DFT results

Task: estimate the transition-state theory on rev-vdW-DF2//r²SCAN+rVV10 result for bis(ethylcyclopentadienyl)ruthenium adsorbed on a full inhibitor layer of 1,3-dimethylimidazol-2-ylidene (bound by IMe + H* → C5H9N2*; 0.7 per nm²) on methylated amorphous SiO2 (a model of SiOCH), with 2.8 Si-CH3 and 1.4 OH per nm² (1.45 nm² cell, gas at 10 Pa) (remark: not checked against measurements; one patch of a glass that a learned potential made; the slab may have a lower form; with estimated vibrations).
Answer: log10 of the equilibrium site occupancy (fraction of sites) by the intact molecule at 250 °C, neglecting reactions -7.1